Calculated properties

Crystal	Symmetry	System	Theory	Remark	Result
amorphous In-Ga-Zn oxide (In:Ga:Zn = 1:1:4)	-	O atom (bonded to 1 Ga and 3 Zn; 2.79 Å from the defect) at an O vacancy with one H 4.2 Å away (charge -1; as H on metal; the missing O was bonded to 1 In and 3 Zn; the metals nearest to the vacant site are Ga at 1.5 Å, In at 1.8 Å, Zn at 2.5 Å, Zn at 2.6 Å and Zn at 3.3 Å)	DFT-r2SCAN	not checked against measurements; a learned potential made the glass; metals trap two of the electrons, and in HSE06 such forms are almost never as stable as charge +1; without the cell's charged background, about 0.2 eV higher per unit of positive charge; with the core hole its sign may differ	initial-state O 1s core-level binding energy shift relative to the O average in the defect-free film -0.20 eV; initial-state contribution to the O 1s binding energy shift, referenced to the same atom with no defect present 0.18 eV
the gas-phase protolysis Hf(N(CH3)2)3Cp + HCOOH → Hf(N(CH3)2)3(HCOO) + CpH	-	-	ωB97M-V//ωB97X-D3(BJ)	this method missed its lab check on activation energies; part of the path wasn't followed, so the barrier may be higher	singlet TS enthalpy relative to isolated reactants (T = 298 K) 51.1 kJ mol⁻¹
SiH2(NEt2)2 adsorbed on bare In0.5Ga0.5As(110)	-	coverage 0.51 per nm², intact	ωB97M-V//r2SCAN+rVV10	the same calculation in r2SCAN+rVV10 missed its lab check; the alloy is an ordered stand-in	adsorbate binding energy Eb (more negative = stronger binding) -1.35 eV
Mo	Im-3m	random distribution of Ar on the Mo sublattice, N_defects/N_sites = 3.0/100	DFT-PBEsol	-	calculated density 10.2 g/cm^3; ΔV/V0 vs. the defect-free crystal with equal site count (uncertainty ≥ 0.5 percentage points) 0.5 %
amorphous In-Ga-Zn oxide (In:Ga:Zn = 2:1:3)	-	Ga atom (bonded to 4 O; 3.75 Å from the defect) at interstitial H (charge -1; as a hydroxyl; nearest metals In at 2.3 Å, In at 2.5 Å, Zn at 2.5 Å, Zn at 2.6 Å and Zn at 2.7 Å)	HSE06 on r2SCAN geometries	such values missed their lab check; a learned potential made the glass; metals trap two of the electrons, and in HSE06 such forms are almost never as stable as charge +1	NQCC C_Q for Ga-71 13.4 MHz
transfer of the cyclic CCHCHCHCH ligand from adsorbed Pt(cyclo[CCHCHCHCH])(CH3)3 to the Pt(111) surface, giving Pt(CH3)3* and cyclo[CCHCHCHCH]*	-	-	r2SCAN+rVV10//rev-vdW-DF2	this method puts whole depositions too far uphill; an adsorbate's ring lies on the surface, and has nearly left its metal; a pose with a barely broken bond is lower	reaction energy with each species adsorbed separately -0.11 eV
TaSi2	P6222	Sb migration by the vacancy mechanism, on Si's site, paired with a vacancy of Si	optB86b-vdW on r2SCAN geometries	not checked against measurements; activation energies built on it missed their lab check	Em along [1-10] 1.16 eV; upper-bound activation energy for migration in three dimensions 1.26 eV; E_saddle,max (solute hops) − E_min (solute–vacancy pair) 0.84 eV
aqueous ScF2(H2O)-NHSc(OH)2(H2O) + HF + H3O⁺ reaction (Sc–N cleavage, ScN cluster model)	-	pathway with the new ligand coordinating to the metal first, 3 additional explicit waters, preformed etchant complex at 1 mol/L	ωB97M-V/C-PCM//B3LYP-D4	this method missed its lab check; the change with temperature is unreliable; the metal has fewer neighbors than in many solids, so may react far more easily than its film; the metal may hold too few waters; ωB97M-V's barriers on metals are below measured ones; forms with a further bridge, which can be much lower, were left out	log10 of the pseudo-first-order Eyring rate constant per bond in s⁻¹ at 80 °C and 1 mol/L preassociated etchant 4.1
amorphous HfO2 with 6.7 F per nm²	-	Cl atom (bonded to Zr) of intact adsorbed ZrCl4, coverage 0.84 per nm²	HSE06 ΔSCF on r2SCAN+rVV10 geometries	not checked against measurements; one small patch, and a learned potential made the glass; the surface is metastable, as it has a lower form; a bond of the surface opens	chemical shift ΔEb of the chlorine 2p3/2 binding energy relative to chlorine bonded to zirconium in ZrCl4 vapour -1.24 eV
amorphous Ta50C25N25 with one Ta atom replaced by P	-	average over sites	PBEsol on r2SCAN geometries	not checked against measurements; a learned potential made the glass; sites were chosen for an easy hop of the host's atom	vacancy-mediated migration barrier into an adjacent Ta vacancy 0.83 eV
initially bare W(110), after adsorbing 4.7 N per nm²	-	reaction N(g) → N(surface), 0.85 nm² cell	RPBE//r2SCAN+rVV10	r2SCAN+rVV10 missed its lab check	avg. reaction energy, zero to current coverage -6.61 eV
amorphous indium gallium oxide with an atomic In:Ga ratio of 3:1	-	O atom (bonded to 3 In and 1 Ga; 2.98 Å from the defect) at an O vacancy holding one H (charge -1; as H on metal; the missing O was bonded to 2 In and 2 Ga; nearest metals Ga at 1.8 Å, In at 2.3 Å, In at 2.6 Å, Ga at 3.4 Å and Ga at 3.5 Å)	LAK on r2SCAN geometries	such values missed their lab check; a learned potential made the glass; the structure isn't a minimum in HSE06; it may ionize in a larger cell; metals trap two of the electrons, and in HSE06 such forms are almost never as stable as charge +1; includes a lasting rearrangement of the glass	C_Q (e²qQ/h) of ¹⁷O -3.07 MHz
Ge	Fd-3m	ordered alloy formed by replacing 1 out of every 16 Ge atoms with Se, F-43m Ge15Se cell, zero net charge, [111] tensile loading, transverse and shear stresses relaxed	RPBE	-	true tensile stress σ at ε = 15% 7.52 GPa; true tensile stress σ at ε = 17.5% 7.54 GPa; true tensile stress σ at ε = 18.2% 7.58 GPa; true tensile stress σ at ε = 18.8% 7.57 GPa; true tensile stress σ at ε = 19.4% 7.36 GPa; true tensile stress σ at ε = 20% 7.15 GPa
amorphous SiO2 slab bearing 4.1 OH per square nanometer of surface	-	band of the Si-O stretch of OH bonded to Si (the lower in wavenumber of 2 such; one mode per cell) at the reacting site before the step O-H* + O-Hf(NEtMe)3* → (O)2Hf(NEtMe)2* + HNEtMe (earlier: Hf(NEtMe)4 binds at O-H and loses NEtMe as HNEtMe), in-plane cell area of 1.5 nm²	r2SCAN+rVV10	one small patch, and a learned potential made the glass; less sure, as it couples to atoms that were held	contribution of the assigned motion to the band 79 %
Ni_2 on F-terminated TiN(111), F filling every site of the next N layer	-	most stable structure located, not reacted with the substrate	RPBE	the same calculation in r2SCAN+rVV10 missed its lab check; rests on an intact structure that is metastable against reacting with the surface; an idealized termination	energy gain per atom on clustering of isolated adatoms (positive if clustering is favourable) 0.49 eV; ΔE for detaching one adatom to infinite separation on the surface 0.97 eV; energy per atom relative to the bulk metal 2.83 eV; average binding energy per atom of the supported cluster, free-atom reference (positive = bound) 1.30 eV
amorphous W50Si20N30 with one W atom replaced by Li	-	average over sites	DFT-r2SCAN	not checked against measurements; a learned potential made the glass; only 2 sites gave a value; sites were chosen for an easy hop of the host's atom	defect-pair binding energy with a neighbouring V_W (positive: attractive, negative: repulsive) 0.15 eV
hexagonal GaN	-	Fe_{Ga}–Sn_{Ga} pair, spin-5/2 center with charge +1, near-Cs symmetry	r2SCAN on HSE06 geometries	-	net spin magnetization summed over all Fe sites 3.99 electrons; net spin magnetization summed over all Ga sites 0.12 electrons; net spin magnetization summed over all N sites 0.88 electrons; net spin magnetization summed over all Sn sites 0.01 electrons
isolated W adatom on Cu(111) with 25% Au in the top layer	-	-	r2SCAN+rVV10	the added element's arrangement is assumed	adatom–Cu bond length (shortest) at the most stable site 2.42 Å; elevation above the unadsorbed surface's outermost atom at the energetically lowest site 1.68 Å; net Bader charge at the lowest-energy adsorption site 0.44 e; absolute Hirshfeld spin moment of the adatom at its most stable site 3.57 μB
aqueous conversion of [Pb(C2HO4)(H2O)2]⁺ (distorted seesaw, singlet, ligand bound by 2 carboxyl O, protonated at carboxyl O) to [Pb(C2HO4)(H2O)4]⁺ (square pyramidal, singlet, ligand bound by 1 carboxyl O, protonated at carboxyl O)	-	balanced by liquid water; ligand, in any protonation state: oxalate	ωB97M-V/SMD//B3LYP-D4 with no outer waters	not checked against measurements	standard ΔG at 25 °C 18.3 kJ mol⁻¹
8-formula-unit SrTiO3 perovskite supercell with 4 Ba substituted for Sr	-	one quasi-random cell, (111) film at -2% biaxial strain, space group C2/c	DFT (LDA)	not checked against measurements; for one orientation of the dopants; its symmetry isn't settled	theoretical E_gap 1.79 eV
Al2 Au1	Fm-3m	free-standing (110) slab, 2.97 nm thick,, 14 atomic layers thick, [1-10] transport direction, T = 300 K	PBEsol + non-self-consistent spin-orbit coupling on rescaled r2SCAN geometries	not checked against measurements	ballistic conductance per unit width for a Fermi level shift of -0.2 eV 23.6 G₀/nm; ballistic conductance per unit width for a Fermi level shift of -0.1 eV 23.3 G₀/nm; ballistic conductance per unit width for a Fermi level shift of +0.1 eV 22.1 G₀/nm; ballistic conductance per unit width for a Fermi level shift of +0.2 eV 20.7 G₀/nm
gaseous BH2(SMe)	-	name: (methanethiolato)borane	binary-encounter-Bethe (BEB) theory on G0W0 levels//ωB97X-D3(BJ)	not checked against measurements	electron energy E_max at peak ionization cross section 66 eV
Ni2 Si1	Pnma	vanadium diffusing by the vacancy mechanism, at a Ni lattice site with a paired Ni vacancy, cell axes ordered b < a < c	DFT-r2SCAN	not checked against measurements	Eb(solute–vacancy), with Eb > 0 for attraction 0.19 eV
hafnon (HfSiO4)	-	P_{Si}, charge -1, atom: O with 1 P at 1.57 Å and 2 Hf at 2.20 to 2.24 Å, 1.6 Å from the defect	r2SCAN ΔSCF	such values missed their lab check	O 1s core-level shift relative to the perfect crystal 0.24 eV; initial-state O 1s binding-energy shift with respect to the pristine crystal 0.38 eV; screening contribution to the O 1s binding-energy shift with respect to the pristine crystal -0.14 eV
gaseous GaF(NH2)	-	name: amidofluorogallium	binary-encounter-Bethe (BEB) theory on G0W0 levels//ωB97X-D3(BJ)	this method missed its lab check	peak electron-impact TICS 7.02 Å²
baddeleyite (ZrO2)	-	Ni_{Zr}, charge +2, spin 1, about C1 symmetry, nucleus: Zr with 7 O at 2.03 to 2.38 Å, 2.38 Å from the atom with the most spin	DD-PBE0 on HSE06 geometries	hardly checked against measurements for such a metal; a lower, rearranged state exists; the isotropic part lacks core polarization	⁹¹Zr dipolar hyperfine term T (A∥ = a_iso + 2T) -0.43 MHz
Ru	P6_3/mmc	ordered alloy formed by replacing 1 out of every 16 Ru atoms with Ta, P-6m2 Ru15Ta cell, zero net charge, [0001] tensile loading, transverse and shear stresses relaxed	DFT-r2SCAN	run without spin, though a magnetic state lies lower at the highest stress	spacing of the Ru-Ru neighbours stretched most by the load at 0% strain in tension 2.649 Å; spacing of the Ru-Ru neighbours stretched most by the load at 1% strain in tension 2.665 Å; spacing of the Ru-Ru neighbours stretched most by the load at 2.5% strain in tension 2.690 Å; spacing of the Ru-Ru neighbours stretched most by the load at 5% strain in tension 2.735 Å; spacing of the Ru-Ru neighbours stretched most by the load at 7.5% strain in tension 2.782 Å; spacing of the Ru-Ru neighbours stretched most by the load at 8.8% strain in tension 2.816 Å
ordered Hf0.5Zr0.5O2	Pc	Sr_{Hf}–v_{O} pair, polar orthorhombic phase, alternating Hf/Zr (001) layers, charge state 0, O site coordinated by 2 Hf (2.04–2.13 Å) and 1 Zr (2.17 Å)	DFT-r2SCAN	-	Bader partial charge q on one oxygen atom lying 2.4 Å from the defect center -1.32 e; Bader partial charge q on one oxygen atom lying 2.5 Å from the defect center -1.36 e; Bader partial charge q on one oxygen atom lying 2.6 Å from the defect center -1.33 e; Bader partial charge q on one oxygen atom lying 2.7 Å from the defect center -1.30 e; q_Bader(O) averaged over 2 atoms 2.9 Å from the defect center -1.33 e; Bader partial charge q on one hafnium atom lying 3.0 Å from the defect center 2.59 e
P42/nmc tetragonal HfO2, Na on 6.25% of cation sites, compensating O vacancies on 4.69% of O sites	-	zero stress, one Hf30Na2O61 special quasirandom structure (SQS)	HSE06 on r2SCAN+rVV10 geometries	not checked against measurements; the tetragonal cell is distorted, and is tetragonal only on average	theoretical E_gap (counting any defect levels) 6.03 eV
gaseous TaCl4	-	name: tantalum tetrachloride	binary-encounter-Bethe (BEB) theory on G0W0 levels//ωB97X-D3(BJ)	not checked against measurements	peak electron-impact TICS 18.0 Å²; electron energy E_max at peak ionization cross section 68 eV
a-InGaZnO4 at a low density of 5.24 g/cm³	-	O atom (neighbours Zn at 2.00 Å (which has 4 O), In at 2.04 Å (4 O), In at 2.08 Å (5 O)), quenched structure 8, no defects, broadening of 1 eV, energy axis shifted so the ZnO peak matches experiment	r2SCAN with a full core hole	not checked against measurements; a learned potential made the glass	O K-edge absorption cross section at the 1st of 3 peaks 0.86 Mb; O K-edge absorption cross section at the 2nd of 3 peaks 0.80 Mb; O K-edge absorption cross section at the 3rd of 3 peaks 0.61 Mb
amorphous indium zinc oxide with an atomic In:Zn ratio of 2:1	-	O atom (bonded to 3 In and 1 Zn; 3.71 Å from the defect) at interstitial H (charge +1; as a hydroxyl; nearest metals Zn at 2.3 Å, Zn at 2.4 Å, In at 2.7 Å, Zn at 2.9 Å and In at 2.9 Å)	HSE06 on r2SCAN geometries	such values missed their lab check; a learned potential made the glass	C_Q (e²qQ/h) of ¹⁷O 3.67 MHz